DFT results

We ran DFT (r2SCAN) on a (10-10) slab of hexagonal NaBaAlWO6 (space group P63mc, hexagonal) and found that its ionization potential is 4.80 eV.
When a (10-17) slab of rhombohedral BaCdInBi2 (space group R-3m, rhombohedral) is calculated with r²SCAN+rVV10, the ionization potential is 3.93 eV.
When a (0 0 1) slab of tetragonal Li15Mn4O(PO4)3P4 (space group P-42m, tetragonal) is calculated with DFT (r2SCAN), the ionization potential is 4.41 eV.
We ran DFT (r2SCAN) on the (100) surface of B2AsP (space group I-42d) and found that its ionization potential is 5.26 eV.
We ran DFT (r2SCAN) on the (110) surface of Na4SnTe4 (space group P-421c) and found that its ionization potential is 4.85 eV.
We ran DFT (r2SCAN) on a (0 1 0) slab of monoclinic K3SnTe3 (space group C2/m, monoclinic) and found that its ionization potential is 3.78 eV.
When a (1 0 0) slab of orthorhombic Hg2CdTe2S (space group Cmc21, orthorhombic) is calculated with r²SCAN+rVV10, the ionization potential is 5.54 eV.
When a (11-20) slab of trigonal Hg3Cd4Te6I2 (space group P3m1, trigonal) is calculated with r²SCAN+rVV10, the ionization potential is 5.47 eV.